First-principles data

reaction Mo((CH3)3CN)2(N(CH3)2)2* → Mo((CH3)3CN)(N(CH3)2)2* + (CH3)3CN* on Mo(110) precovered with 3.4 C2H5 per nm², periodic surface cell of 1.75 square nanometres by r2SCAN+rVV10//rev-vdW-DF2 (remark: the same calculation in rev-vdW-DF2 missed its lab check on clean surfaces' barriers) → ETS relative to the gas-phase reactant -2.18 eV, transition-state destabilization relative to the clean surface, both energies referenced to the gas (positive = less stable) 2.64 eV
the reaction Ru(tmm)(CO)3* → Ru(CH2C(CH)CH2)(CO)3* + H* on Ru/Si-terminated CsCl-type RuSi(110) precovered with 2.4 tmm per nm², 1.7 nm² cell, tmm: trimethylenemethane by RPBE//rev-vdW-DF2 → ETS relative to the gas-phase reactant 2.59 eV, transition-state destabilization relative to the clean surface, both energies referenced to the gas (positive = less stable) 0.90 eV
reaction Rh(C2H4)2(Cp)* → Rh(cyclo[CCHCHCHCH])(C2H4)2* + H* on Rh(211) precovered with 15.7 H per nm², periodic surface cell of 1.78 square nanometres by optB88-vdW//rev-vdW-DF2 (remark: the same calculation in rev-vdW-DF2 missed its lab check on clean surfaces' barriers; any barrier to entering the layer is left out) → ETS relative to the gas-phase reactant -0.38 eV
the reaction Ir(acac)(CO)2* → Ir(acac)(CO)* + CO* on Ir(111) precovered with 7.4 O per nm², 1.61 nm² cell, acac: acetylacetonate by RPBE//rev-vdW-DF2 → ETS relative to the gas-phase reactant 0.83 eV, transition-state destabilization relative to the clean surface, both energies referenced to the gas (positive = less stable) 1.01 eV
reaction Ru(acac)2(CO)2* → Ru(acac)2(CO)* + CO* on Ru(0001) precovered with 7.5 H per nm², 1.59 nm² cell, acac: acetylacetonate by r2SCAN+rVV10//rev-vdW-DF2 (remark: the same calculation in rev-vdW-DF2 missed its lab check on clean surfaces' barriers; any barrier to entering the layer is left out) → ETS relative to the gas-phase reactant -3.06 eV
SiClI3* → SiClI2* + I* on the Si-terminated (10-11) surface of hexagonal MoSi2 by RPBE//rev-vdW-DF2 (remark: the saddle has no imaginary mode on a rigid slab) → ETS relative to the gas-phase reactant 0.67 eV
the reaction RuO4* → RuO3* + O* on Al-terminated RuAl(100) precovered with 16.7 O per nm², 1.07 nm² cell by optB88-vdW//rev-vdW-DF2 (remark: the same calculation in rev-vdW-DF2 missed its lab check on clean surfaces' barriers; the layer has a lower arrangement that the search missed; the surface itself rearranges; the layer rearranges into a lower form than its reference; a reactant or product has no intact minimum) → ETS relative to the gas-phase reactant -3.96 eV
reaction Ti(C6H6)2* → Ti(cyclo[CCHCHCHCHCH])(C6H6)* + H* on Si-terminated C49-TiSi2(021) (axes a < c < b) by RPBE//rev-vdW-DF2 → ETS relative to the gas-phase reactant 1.23 eV
the reaction cyclo[CH(SiI3)CHCHCHCH]* → cyclo[CH(SiI2)CHCHCHCH]* + I* on Si-terminated TaSi2(10-12) by RPBE//rev-vdW-DF2 → ETS relative to the gas-phase reactant 1.41 eV
the reaction HCl* → Cl* + H* on Al-terminated θ-CuAl2(001) precovered with 5.5 Cl per nm², 1.46 nm² cell by r2SCAN+rVV10//rev-vdW-DF2 (remark: the same calculation in rev-vdW-DF2 missed its lab check on clean surfaces' barriers; any barrier to entering the layer is left out) → ETS relative to the gas-phase reactant 0.19 eV
Al(CH3)2Br(a) → Al(CH3)2(a) + Br(a) on the Al-terminated (110) face of Al3Ti by rev-vdW-DF2 (remark: this method missed its lab check; only an estimate, as no saddle converged; the top lies below the separated reactants or products) → ETS relative to the gas-phase reactant -1.25 eV
reaction Al(CH3)3* → Al(CH3)2* + CH3* on Al/Ni-terminated NiAl(110) precovered with 3.7 (Cp) per nm², periodic surface cell of 1.64 square nanometres by RPBE//rev-vdW-DF2 (remark: the barrier may be too high, as the path starts above the reactants' lowest state; the saddle has no imaginary mode on a rigid slab; the saddle is mainly another motion than the bond's breaking) → ETS relative to the gas-phase reactant 1.96 eV